First-principles data

crystal, symmetry, system, theory, remark, result
amorphous oxide of In and Zn in the atomic ratio 1:3, -, "O atom (bonded to 2 In and 1 Zn; 2.69 Å from the defect) at an O vacancy (charge 0; the missing O was bonded to 3 In and 1 Zn; nearest metals In at 1.8 Å, In at 2.0 Å, Zn at 2.5 Å, In at 2.7 Å and In at 3.5 Å)", LAK on r2SCAN geometries, such values missed their lab check; a learned potential made the glass; it may ionize in a larger cell, oxygen-17 quadrupolar coupling C_Q -2.55 MHz
zircon-type ZrSiO4, -, "Br interstitial, minimum-energy geometry along the jump path", DFT (PBEsol), a rival form or path lies close; not checked against measurements, defect relaxation volume in charge state +1 at EF = E_VBM 14.2 Å3; Ω_rel for q = +1 with EF at the conduction-band minimum 18.4 Å3
alpha-Al2O3, -, "Co interstitial, charge +2, spin 3/2, about Ci symmetry, nucleus: Co with 6 O at 1.98 to 1.99 Å and 2 Al at 2.25 Å, part of the defect and with the most spin", HSE06 hybrid DFT, "transition-metal guests' couplings missed their lab check; the orbital term is left out, and may be large", A_iso(⁵⁹Co) -166 MHz; ⁵⁹Co dipolar hyperfine term A_dip (A∥ = A_iso + 2A_dip) -44.0 MHz
Ru(CH3CH(CH2)CH3)Cl(CO)3 adsorbed on the Al/Ru-terminated RuAl(110) surface, -, -, r2SCAN+rVV10//rev-vdW-DF2, the same calculation in rev-vdW-DF2 missed its lab check; a ligand is bound by another atom than usual; the slab's lower magnetic state isn't used, "energy of formation from Ru(s), CH4(g), H2O(g), HCl(g) and H2(g) 4.29 eV"
gaseous SiFBrI2, -, name: bromofluorodiiodosilane, binary-encounter-Bethe (BEB) theory on G0W0 levels//ωB97X-D3(BJ), not checked against measurements, electron-impact TICS at 12 eV 1.21 Å²; electron-impact TICS at 15 eV 4.27 Å²; electron-impact TICS at 20 eV 8.73 Å²; electron-impact TICS at 30 eV 14.3 Å²; electron-impact TICS at 50 eV 17.8 Å²; electron-impact TICS at 70 eV 18.0 Å²
wurtzite AlN with Mg on 16.7% of the cation sites and Ti on 16.7% of the cation sites, -, "(0001) film at -1% biaxial strain, one quasi-random Al32Mg8Ti8N48 cell, uniform polarization reversal through the layered hexagonal structure", r2SCAN meta-GGA, the same calculation in r2SCAN+rVV10 missed its lab check; real films switch at far lower fields, "homogeneous-switching coercive field from the path's steepest slope, forward 30.5 MV/cm; Ec (intrinsic, max. path slope, backward) 29.7 MV/cm"
(111) SrF2 surface, -, "reaction Sr* + F* + SiBr4(g) → SrBr* + SiFBr3(g) at a top Sr atom (originally bonded to 7 F), periodic surface cell, 1.29 nm² in area", HSE06-D3(BJ)//r2SCAN+rVV10, not checked against measurements, reaction energy ΔE for taking up the ligand -0.90 eV
amorphous oxide of In and Ga in the atomic ratio 3:1, -, "In atom (bonded to 5 O; 3.71 Å from the defect) at interstitial H (charge -1; as H on metal; nearest metals In at 1.8 Å, In at 2.1 Å, In at 2.8 Å, In at 2.9 Å and In at 3.5 Å)", r2SCAN meta-GGA, "such values missed their lab check, which had only other elements; a learned potential made the glass; usually not the lowest form at this charge", ¹¹⁵In nuclear quadrupole coupling constant (C_Q) -115 MHz; asymmetry parameter of the nuclear quadrupole interaction 0.38
Ta-doped Σ17(530)[001] symmetric tilt grain boundary in bcc Mo, -, "Mo-site substitution, solute areal density 3.46 nm⁻²", r2SCAN meta-GGA, -, minimum Ta-Mo distance 2.73 angstrom; shortest tantalum-tantalum distance 3.15 angstrom; Ta solute Bader net charge 0.66 e; solute-induced expansion normal to the boundary (relative to the clean boundary) 0.05 angstrom
the reaction SiI3OCH(CH2N(CH3)2)(CH3)* → dmap* + SiI3* on Ni/Si-terminated NiSi(010) (axes b < a < c), -, dmap: 1-dimethylamino-2-propoxide, harmonic transition-state theory on rev-vdW-DF2, "this method missed its lab check on barriers; the surface itself rearranges; the path may rise further; it probably has a faster way to split; only an estimate, as no saddle converged", log10 k_fwd (s⁻¹) at 200 °C 11.0; log10 k_fwd (s⁻¹) at 300 °C 11.3; log10 k_fwd (s⁻¹) at 400 °C 11.6
gaseous BMe2Ph, -, name: dimethyl(phenyl)borane, CCSD(T)//ωB97X-D3(BJ), not checked against measurements; more diffuse functions might bind the anion more, adiabatic EA 0.07 eV; anion VDE 0.17 eV
amorphous oxide of Ga and Zn in the atomic ratio 1:2, -, "Zn atom (with a share of the trapped electrons; neighbours O at 1.94, 1.99 and 2.11 Å; nearest metal Ga at 2.40 Å; 1.74 Å from the defect) at an O vacancy with one H 3.8 Å away (charge -1; as H on metal; the missing O was bonded to 2 Ga and 1 Zn; the metals nearest to the vacant site are Zn at 1.7 Å, Ga at 1.8 Å, Zn at 2.1 Å, Zn at 2.4 Å and Zn at 2.8 Å)", LAK ΔSCF on r2SCAN geometries, "not checked against measurements; a learned potential made the glass; metals trap two of the electrons, and in HSE06 such forms are almost never as stable as charge +1; without the cell's charged background, about 0.2 eV higher per unit of positive charge", ΔBE(Zn 2p) relative to the Zn mean in the defect-free film -0.25 eV
amorphous oxide of In and Ga in the atomic ratio 2:1, -, "Ga atom (neighbours O at 1.95, 1.95, 1.97, 1.97 and 2.08 Å; H at 1.74 Å; nearest metal In at 2.78 Å; 1.74 Å from the defect) at an O vacancy holding one H (charge -1; as H on metal; the missing O was bonded to 2 In and 1 Ga; nearest metals Ga at 1.8 Å, In at 2.0 Å, In at 2.4 Å, In at 3.4 Å and In at 3.5 Å)", LAK ΔSCF on r2SCAN geometries, "not checked against measurements; a learned potential made the glass; it may ionize in a larger cell; metals trap two of the electrons, and in HSE06 such forms are almost never as stable as charge +1; includes a lasting rearrangement of the glass; without the cell's charged background, about 0.2 eV higher per unit of positive charge", ΔBE(Ga 2p) relative to the Ga mean in the defect-free film -0.31 eV
4H-SiC, P6_3mc, "Cl–Sc complex (Cl_C–Sc_Si), 4H phase, charge state +2, on the C site coordinated by 4 Si at 1.89 Å and the Si site coordinated by 4 C at 1.88 to 1.89 Å", r2SCAN meta-GGA, such values missed their lab check, "ΔEB(Si 2p) w.r.t. perfect bulk (initial-state approx., 1 atom, 4.5 Å from defect center) 1.11 eV"
HfZrO4, Pc, "La–H complex (La_Zr–H_i), polar orthorhombic phase, Hf and Zr in alternate (001) planes, charge -1, spin 1/2, about C1 symmetry, nucleus: O with 2 Zr at 2.02 to 2.24 Å, 1 Hf at 2.09 Å and 1 H at 2.12 Å, 2.24 Å from the atom with the most spin", PBEsol on HSE06 geometries, this charge is never the stable one, ¹⁷O Fermi contact term -6.04 MHz; anisotropic ¹⁷O hyperfine coupling constant b (A∥ = a + 2b) -2.05 MHz; ¹⁷O CQ 1.58 MHz; Voronoi spin population of the atom 0.044 electrons
(001)-oriented polar orthorhombic Hf0.5Zr0.5O2 (space group Pca2_1) between short-circuited (110)-oriented palladium electrodes, -, "8-cation-plane slab with ordered cations, fcc Pd epitaxially strained to the slab, atomically abrupt contacts, no domain walls, zero of polarization at cubic fluorite", PBEsol on r2SCAN+rVV10 geometries, the same calculation in HSE06 missed its lab check; an electrode reconstructed, n-type Schottky barrier with polarisation pointing away from the interface 2.22 eV; electron injection barrier at the electrode to which the polarization points 2.71 eV; p-type SBH (polarization away from the interface) 1.82 eV; hole SBH at the interface on the head side of the polarization vector 1.33 eV